Crystal  Space group  Method  Result  experimental value
CrP  Pnma  r2SCAN+rVV10  theoretical density 5.02 g/cm³; atomisation energy per atom 4.23 eV/atom; DOS(EF) 0.188 per eV per atom  density 5.49 g/cm³ (X-ray)
AlPt4Sc  P4/mmm  DFT-r2SCAN  theoretical density 15.42 g/cm³; atomisation energy per atom 6.19 eV/atom; DOS(EF) 0.182 per eV per atom  -
Ag3Mg3Sc4  P4/mmm  DFT-r2SCAN  theoretical density 4.51 g/cm³; energy relative to competing phases 12 meV per atom; atomisation energy per atom 3.15 eV/atom; DOS(EF) 0.59 per eV per atom  -
MgSn2Y3  Pmn2_1  DFT-r2SCAN  theoretical density 5.30 g/cm³; energy relative to competing phases 75 meV per atom; atomisation energy per atom 4.10 eV/atom; DOS(EF) 0.39 per eV per atom  -
NiAlAsSe  R-3m  r2SCAN+rVV10  theoretical density 5.33 g/cm³; energy relative to competing phases 51 meV per atom; atomisation energy per atom 4.21 eV/atom; DOS(EF) 0.30 per eV per atom  -
As3CaFe2PSr  Pm  DFT-r2SCAN  theoretical density 5.00 g/cm³; energy relative to competing phases 31 meV per atom; atomisation energy per atom 3.93 eV/atom; DOS(EF) 0.03 per eV per atom  -
InZrSbO6  P42nm  r2SCAN+rVV10  theoretical density 6.31 g/cm³; energy relative to competing phases 34 meV per atom; atomisation energy per atom 5.60 eV/atom  -
Ca4Ge5O24Sr4Ti3  P1  DFT-r2SCAN  theoretical density 5.27 g/cm³; energy relative to competing phases 43 meV per atom; atomisation energy per atom 5.74 eV/atom  -
SiN2  Pa-3  DFT-r2SCAN  theoretical density 4.26 g/cm³; energy relative to competing phases 375 meV per atom; atomisation energy per atom 5.37 eV/atom  -
Ba3IrO5  Immm  DFT-r2SCAN  theoretical density 7.57 g/cm³; energy relative to competing phases 18 meV per atom; atomisation energy per atom 5.32 eV/atom  -
AgCu2P2  P2_1/c  r2SCAN+rVV10  theoretical density 6.67 g/cm³; energy relative to competing phases 120 meV per atom; atomisation energy per atom 3.70 eV/atom; DOS(EF) 0.13 per eV per atom  -
N4Nb3  Cmcm  DFT-r2SCAN  theoretical density 7.29 g/cm³; energy relative to competing phases 92 meV per atom; atomisation energy per atom 6.62 eV/atom; DOS(EF) 0.33 per eV per atom  -